Calculated properties

| Compound | Space group | System | Method | Average volume per atom [Å³/atom] |
|---|---|---|---|---|
| AlNi4Zr5 | P4/m, #83 | -1.6% strain applied along the [110] axis | GGA-PBEsol | 16.5 |